{"formula": "monoclinic hafnium dioxide", "case": "vacancy–Al complex (V_O–Al_Hf), charge 0, spin 1/2, on the O site with 3 Hf at a mean 2.08 Å, about C1 symmetry, nucleus: O with 1 Al at 1.91 Å and 2 Hf at 2.03 to 2.05 Å, 3.69 Å from the atom with the most spin", "xc": "r2SCAN on HSE06 geometries", "remark": "in a test radical the isotropic part was over 25% off the all-electron value", "isotropic ¹⁷O hyperfine coupling a [MHz]": -16.9, "axial ¹⁷O hyperfine coupling b (A∥ = a + 2b) [MHz]": -3.00}